## Ge migration along the Σ5 (310)[001] symmetric tilt grain boundary in fcc Au
RPBE results
remark: the same calculation in r2SCAN missed its lab check
Ge–V pair migration energy along [001] (Au sites): 0.36 eV
Ge–V pair migration energy along [13̄0] (Au sites): 0.36 eV

## single Cu adatom on one layer of pseudomorphic Nb on W(110)
r2SCAN+rVV10 results
remark: the added element's arrangement is assumed
shortest adatom–Nb bond length at the saddle point of the hop with the lowest activation energy: 2.54 Å
elevation above the unadsorbed surface's outermost atom at the activated state of the easiest hop: 2.09 Å
Bader charge at the saddle point of the lowest-barrier hop: -0.42 e
abs(μ_spin) on the adatom (Hirshfeld, easiest-hop saddle): 0.00 μB